Computed values

rVV10 predicts that SnPt2S2Te4 in C2/m has a B0 of 47 GPa.

MACE-MPA-0 (machine-learned potential) gives Pd3CuSn2 in P4/mmm an elastic constant C44 of 24.34 GPa and a Voigt-Reuss-Hill Poisson ratio ν_VRH of 0.405.

DFT (PBEsol) predicts that NaCl-type lanthanum monoxide (+1.5% isotropic strain within the (001) plane) has a ρ0λ within the basal plane of 8.785 10⁻¹⁶ Ω m², a c-axis resistivity scaling figure of merit (ρ0λ) of 8.430 10⁻¹⁶ Ω m², a ΔE vs. the undeformed cell of 6.782 meV/atom and a ⟨σ∥⟩ (tension positive) of 4.200 GPa.

HSE06 hybrid DFT predicts that ZnTl2SiSe4 in I-42m has a ΔHf of -0.60 eV per atom.

SevenNet-l3i5 (machine-learned potential) predicts that WMoIrNi in Pmmm has an atomic volume of 14.3 Å3/atom.

DFT-LDA gives LiAu2SbS4 in I-4 an atomic volume of 21.9 Å3/atom.

mBEEF gives MgCdSnSeS2 in Cm (remark: doubtful: it includes the strain energy of another functional's geometry) a ΔHf of -0.75 eV per atom.

DFT (PBEsol) gives InAlTe2 in C2/m an atomic volume of 27.3 Å3/atom.